crystal, functional, remark, migration barrier of the Cl_Rh–V_Rh complex in the [11̄0] direction [eV], migration barrier of the Cl_Rh–V_Rh complex in the [332̄] direction [eV], migration activation energy Em of interstitial(cy) Cl parallel to [11̄0] [eV], migration activation energy Em of interstitial(cy) Cl parallel to [332̄] [eV]
Cl grain-boundary diffusion in the Σ = 11 (113)[11̄0] symmetric tilt GB of FCC Rh, DFT (PBEsol), the same calculation in r2SCAN missed its lab check, 1.65, 2.45, 1.24, 1.66